Calculated properties

Formula	Space group	Method	Bulk modulus K [GPa]
La2Zn2Sn	Immm, orthorhombic	PET-OMat-S (machine-learned potential)	53